First-principles data

Q: What does HSE06 give for K3SF [Pm-3m]?
A: The volume is 26 Å³/atom.

Task: estimate the PBEsol result for hexagonal WTeO₆ [P6/mmm].
Answer: formation energy -1.5 eV/atom

Task: estimate the HSE06 result for tetragonal BaSr₂MgSb₂O [I4mm].
Answer: calculated band gap 1.4 eV

Q: What does HSE06 give for monoclinic Ta₂IrAl₅ [C2/m]?
A: The elastic Debye temperature is 346.0 K.

Q: What does PBEsol give for monoclinic ReAu₃Cu [C2/c] (-1% equibiaxial strain in (100))?
A: The density of states within about 0.2 eV of the Fermi level is 0.829 states/eV per atom, the spin polarisation near the Fermi level is 0.32 %, the largest spin moment on one atom is 0.935 μB and the mean in-plane stress, positive in tension is -3.376 GPa.

Task: estimate the r²SCAN-L result for trigonal Ti₆O [P-31c] (-2% equibiaxial strain in (0001)).
Answer: calculated band gap 0.0 eV

Q: What does rMS-RPBEl give for NbCr3Al2C2 [P3m1] (-3% biaxial strain in the (0001) plane, other dimensions held) (remark: doubtful: the average over energy may be far from the value at the Fermi level itself, and can even change the other way)?
A: The density of states within about 0.2 eV of the Fermi level is 0.580 states/eV per atom.

Q: What does PET-OMat-S (machine-learned potential) give for Sr2AuGa [R3m]?
A: The lowest optical phonon at the zone centre (negative if imaginary) is 69.15 cm⁻¹.

Task: estimate the HSE06 result for monoclinic Cd₂Zn₄STe₂Se₃ [Cm] (-1% equibiaxial strain in (001)).
Answer: volume 26 Å³/atom

Task: estimate the r²SCAN result for orthorhombic Ti₆Mn₅Al [Immm].
Answer: density of states within about 0.4 eV of the Fermi level 0.979 states/eV per atom

Task: estimate the optB86b-vdW result for Mn4CoPtNi4 [P4/m] (+2% biaxial strain in the (001) plane) (remark: not the ground state).
Answer: density of states within about 0.2 eV of the Fermi level 1.016 states/eV per atom, spin polarisation near the Fermi level 22.61 % and largest spin moment on one atom 3.072 μB

Task: estimate the optPBE-vdW result for Ga2Al5P4Bi3 [R3m].
Answer: formation energy -0.2 eV/atom

Q: What does PBEsol give for tetragonal U₂Cu₄As₅ [I4/mmm]?
A: The formation energy is -0.3 eV/atom.

Q: What does PBEsol give for tetragonal ZrNi₅As [P4/mmm]?
A: The volume is 13 Å³/atom.

Task: estimate the PBEsol result for Ca2FeN2 [C2/m] (remark: not the ground state).
Answer: transverse speed of sound in a polycrystal 3.559 km/s and elastic Debye temperature 480.9 K

Q: What does rev-vdW-DF2 give for Hf2TiS4Se2 [Cm] (+1% biaxial strain in the (001) plane)?
A: The volume is 22 Å³/atom.

Q: What does r²SCAN+D3(BJ) give for rhombohedral As₈Te₃ [R-3m] (at 0.5 gigapascals)?
A: The lattice constant a is 3.879 Å, the lattice constant c is 60.29 Å, the density is 6.227 g/cm³, the mean distance to the nearest neighbour is 2.673 Å, the shortest distance from As to its first shell of neighbours is 2.556 Å and the longest distance from As to its first shell of neighbours is 2.940 Å.

Task: estimate the HSE06 result for TlScF6 [R-3] (remark: doubtful: it relaxed to a cell whose proportions differ from the given one's by over 8%).
Answer: calculated band gap 6.3 eV

Q: What does r²SCAN+rVV10 give for triclinic ordered Sn₁.₅Ge₁.₅Cl₈ [P1] (+1.5% uniaxial strain parallel to [100])?
A: The lattice constant a is 6.424 Å, the lattice constant b is 6.946 Å, the lattice constant c is 13.10 Å, the density is 3.286 g/cm³, the mean distance to the nearest neighbour is 2.357 Å and the shortest distance from Ge to its first shell of neighbours is 2.189 Å.

In the lab, CdS (F-43m) shows a band gap of 2.4 eV (sphalerite).
Q: What does v2-sregTM give for cubic cadmium(II) sulfide [F-43m]?
A: The calculated band gap is 1.3 eV.

Task: estimate the PBEsol result for cubic TaIr₇ [Fm-3m].
Answer: calculated band gap 0.0 eV

Task: estimate the AM05 result for monoclinic Cu₂PbSeS₂ [Cc] (keeping the Cu₂GeSeS₂ lattice).
Answer: density of states within about 0.4 eV of the Fermi level 0.413 states/eV per atom

Q: What does HSEsol give for monoclinic K₃Ag₂AuAs₂ [C2/m] (+2.4% equibiaxial strain in (001))?
A: The calculated band gap is 1.6 eV.

Q: What does PBEsol0 give for monoclinic CsK₂TlCl₄ [P2/m] (+1.5% (010) biaxial strain, out-of-plane dimension fixed)?
A: The calculated band gap is 5.6 eV.